We ran DD-PBE0 on HSE06 geometries on O on N's site next to interstitial H in BN [F-43m] (charge +1, spin 1/2, about C3v symmetry, nucleus: B with 4 N at 1.55 to 1.59 Å, 2.68 Å from the atom with the most spin, mean of 6 alike) (remark: this charge is never the stable one) and found that its ¹¹B Fermi contact term A_iso is 2.56 MHz, its b(¹¹B) (A∥ = a + 2b) is 1.07 MHz, its ¹¹B nuclear quadrupole coupling eQV_zz/h is -0.28 MHz and its Voronoi spin population of the atom is 0.003 electrons.